With DFT (LDA), we obtain for Au3In2 [R-3m] a density of states within about 0.2 eV of the Fermi energy of 0.340 states/eV per atom and an energy difference ΔE with respect to the P-3m1 phase of 97.58 meV atom⁻¹.